DFT results

Within GGA-PBEsol, monoclinic Sc2InN3 (C2/c) is found to have an energy relative to the Immm ordering of 0.316 meV per atom.
orthorhombic TiSnSi2O8 (Imm2) was studied in GGA-PBE, where its energy relative to the Immm ordering equals -0.223 meV per atom.